Calculated properties

[MACE-MPA-0 (machine-learned potential)] Ag2GeSiTe4 in Aem2: highest Γ-point phonon frequency of the simulation cell = 288.8 1/cm, energy relative to the Fmm2 ordering = 13.86 meV atom⁻¹
[HSE] CaYFe2O5 in P4/mmm: B_0 = 149 GPa
[DFT-LDA] YHg2Al2 in I4/mmm, constrained to the YAu2Al2 lattice: DOS within ~0.2 eV of E_F = 0.251 states/eV per atom
[HSE] LaAu4Cd3 in P4/mmm: lowest optical-branch frequency at the BZ center (negative for an imaginary mode) = -37.01 1/cm